{"compound": "K2MnGeF6", "space_group": "R-3, No. 148", "system": "+2% biaxial strain in the (0001) plane", "method": "DFT (PBEsol)", "average volume per atom [Å³ per atom]": 16}